Calculated properties

r2SCAN+rVV10 run on clean InN(0001) with a 2×2 In-adatom reconstruction, reaction PH3(g) → PH2* + H* (dissociative adsorption; PH2 goes to the In rest atom and H to the In adatom) at an adatom and the nearest rest atom (bare In and bare In), 1.30 nm² cell (remark: its electronic state is in doubt) finished: R(P-In) in the transition-state geometry, new bond = 2.57 Å, R(H-In) in the transition-state geometry, new bond = 2.33 Å, d(P–H) at the TS (bond cleaved) = 1.75 Å, lower bound on ν_imag at the transition state = 880 cm^-1